DFT results

According to DFT-HSE06, MgZnP (C2/m) has a Mg-site bond length averaged over the 9 nearest neighbours of 2.964 Å.